Computed values

Pt(CH3)2(cod)(g) + GeH4(g) → PtH(CH3)(cod)(g) + GeH3CH3(g), cod: 1,5-cyclooctadiene by PBE0-D3(BJ)//ωB97X-D3(BJ) (remark: not checked against measurements) → transition-state enthalpy at 298 K (relative to the separated reactants, singlet path, step 2 of 2) 111.0 kJ/mol
CoO (bulk) (Fm-3m), etch reaction CoO(s) + 2 CF3COOH(g) → Co(CF3COO)2(g) + H2O(g) by r2SCAN+rVV10 → overall reaction energy per atom removed 1.14 eV
F⁻-induced cleavage of the Si-C bond of SiF3-C6H5 in water (cluster model of an as-deposited or plasma-treated low-k film), 3 further explicit waters, etchant at 1 mol/L, associative path by ωB97M-V/SMD//B3LYP-D4 (remark: this method missed its lab check; no saddle was found, so a constrained structure stands in for it) → electronic energy of the first transition state relative to the separated reactants (Si-F forms) -27.0 kJ/mol
tetragonal SrTiO3(001), SrO-ended, hydroxylated and restructured, bearing OH bridged between two Sr as well as lattice OH, with 1.7 HF nm⁻² adsorbed, reaction HF(g) → HF(surface, split or whole), 1.21 nm² cell by RPBE//r2SCAN+rVV10 (remark: not checked against measurements) → mean reaction energy (from zero up to this coverage) -1.29 eV, mean reaction energy (from 0.8 per nm² up to this coverage) -1.27 eV
otherwise H-covered 3C-SiC(001)-2×1, reaction PH2* → PH* + H* (decomposition of an adsorbed fragment; the group's H moves to a surface Si atom that is bonded to its site) at the two atoms of one dimer (Si-PH2 and bare Si), 1.52 nm² cell by r2SCAN+rVV10 (remark: the reference surface relaxed to a lower form) → H-Si distance at the transition state (a bond that the reaction forms) 1.82 Å, P-H distance at the transition state (a bond that the reaction breaks) 1.74 Å, lower bound on the transition state's imaginary frequency 1371 cm-1
bare Cu(111), Cd atom (in CH3Cd; bonded to C, and to 3 Cu of the surface) of reacted CdMe2 (split into CH3Cd (on Cu) and CH3 (on Cu)), coverage 1.14 per nm² by RPBE ΔSCF on r2SCAN+rVV10 geometries (remark: not checked against measurements; other products may be lower) → core-level Cd 3d5/2 binding-energy shift (relative to Cd bonded to 2 C in gaseous CdMe2, after adding the adsorbate-free surface's work function) -2.34 eV
anatase TiO2, substitutional Sc on the Ti site, net spin 0 μB at charge +1 and 1 μB at charge 0 by HISS (remark: the same atoms are lower as another defect; the spin is unsure; may be a broken-symmetry spin state; the carrier's state changes on the way, so the curve is extrapolated; the carrier changes its orbital on the way; from an extrapolated curve; such barriers missed their lab check, and real ones can be far lower) → classical capture barrier from the configuration-coordinate curves (electron capture at charge +1) 0.43 eV
monoclinic ZrO2, substitutional F on the O site next to substitutional Nb on the Zr site, charge 0, spin 1, on the O site with 3 Zr at a mean 2.09 Å, about C1 symmetry, nucleus: Zr with 7 O at 2.06 to 2.27 Å, 3.38 Å from the atom with the most spin by r2SCAN on HSE06 geometries (remark: not checked against measurements) → quadrupole coupling eQVzz/h of ⁹¹Zr -22.8 MHz
amorphous indium-gallium oxide (1:5 In:Ga), Ga atom (with a share of the trapped electrons; neighbours O at 1.91, 1.94 and 1.95 Å; nearest metal Ga at 2.43 Å; 1.55 Å from the defect) at an O vacancy with one H 2.9 Å away (charge -1; as H on metal; the missing O was bonded to 4 Ga; the metals nearest to the vacant site are Ga at 1.4 Å, Ga at 1.5 Å, Ga at 2.4 Å, Ga at 3.5 Å and Ga at 3.8 Å) by DFT (r2SCAN) (remark: such values missed their lab check; a learned potential made the glass; metals trap two of the electrons, and in HSE06 such forms are almost never as stable as charge +1) → quadrupole coupling C_Q of ⁷¹Ga -25.0 MHz, field-gradient asymmetry η 0.07
cubic BN (F-43m) with a 1.56% Mg fraction on the B sublattice (1.3×10²¹ cm⁻³), periodic array of neutral dopants, at the undoped r2SCAN lattice, no spin-orbit coupling by HSE06 on r2SCAN geometries (remark: not checked against measurements; unreliable, as the coarse k-mesh may polarize the carriers falsely; its carriers are neither clearly free nor bound) → spin splitting of the conduction band edge (minority minus majority) 0.003 eV
GaP, interstitial Al atom, charge +1, no free-carrier scattering by r2SCAN + T-matrix and Boltzmann transport (remark: this method missed its lab check on dopants that give free carriers; the defect's scattering is probably a little low; may not be converged in the phonon mesh) → threshold defect concentration (lowering the lattice thermal conductivity at 300 K by 10%) 9.7e+17 cm⁻³, threshold defect concentration (lowering the lattice thermal conductivity at 300 K by 50%) 2.3e+19 cm⁻³
cubic TaC, substitutional W on the Ta site by RPBE (remark: not checked against measurements) → isotropic principal value of the elastic dipole (positive if it expands the crystal) -3.1 eV